{"formula": "Ni4Al", "sg": "I4/m", "case": "compare: mixture", "xc": "PBEsol against the same mixture relaxed again", "PBEsol decomposition energy ΔE_decomp (compound minus competing-phase mixture) [meV/atom]": 30}